Calculated properties

Within SevenNet-0 (machine-learned potential), Fe2PdZn in #123 (remark: not the ground state) is found to have a highest zone-centre vibration of the computed cell of 210.1 cm⁻¹.

Within RPBE, an isolated sheet of ZnO is found to have a highest zone-centre vibration of the computed cell of 549.4 cm⁻¹.

MgMnSe2 in #115 (1 GPa) was studied in SevenNet-l3i5 (machine-learned potential), where its highest zone-centre vibration of the computed cell equals 260.1 cm⁻¹.

LaLuAl2O6 in #51 (67% unlike-species pairs, Pmma ordering) was studied in SevenNet-0+D3(BJ) (machine-learned potential), where its highest zone-centre vibration of the computed cell equals 752.5 cm⁻¹ and its energy relative to the Imm2 order equals 10.71 meV/atom.

InBiGaAlSb4 in Ama2 was studied in PET-OMAD-S (machine-learned potential), where its highest zone-centre vibration of the computed cell equals 285.9 cm⁻¹ and its energy relative to the I-4 order equals -0.641 meV/atom.

MnSe in I-4m2 (-2% biaxial strain in the (110) plane) was studied in DFT (LDA), where its highest zone-centre vibration of the computed cell equals 249.8 cm⁻¹, its largest spin moment on one atom equals 3.695 μB, its energy relative to the unstrained cell equals 1.855 meV/atom and its mean in-plane stress, positive in tension equals -0.650 GPa.

BaSrZrTiO6 in P42/mmc was studied in MACE-MPA-0 (machine-learned potential), where its highest zone-centre vibration of the computed cell equals 773.5 cm⁻¹ and its energy relative to the F-43m order equals -1.072 meV/atom.

Within GFN1-xTB (tight binding), ordered PbS0.25Se0.75 in #74 is found to have a highest zone-centre vibration of the computed cell of 247.5 cm⁻¹.

Within DFT-PBE, SnO in #225 is found to have a highest zone-centre vibration of the computed cell of 303.1 cm⁻¹.

Experiment gives MnTe (NiAs type, P63/mmc) an ordered moment of 5 μB (for Mn). Within DFT (LDA), MnTe in #166 is found to have a highest zone-centre vibration of the computed cell of 167.4 cm⁻¹ and a largest spin moment on one atom of 4.358 μB.

cubic perovskite KNiF3 in Pm-3m (-1.5% biaxial strain in the (001) plane) was studied in SevenNet-l3i5 (machine-learned potential), where its highest zone-centre vibration of the computed cell equals 491.0 cm⁻¹, its energy relative to the unstrained cell equals 3.078 meV/atom and its mean in-plane stress, positive in tension equals -2.511 GPa.

ordered SrZr0.5Hf0.5O3 in #127 was studied in MACE-MPA-0+D3(BJ) (machine-learned potential), where its highest zone-centre vibration of the computed cell equals 793.9 cm⁻¹ and its energy relative to the I4/m order equals 0.176 meV/atom.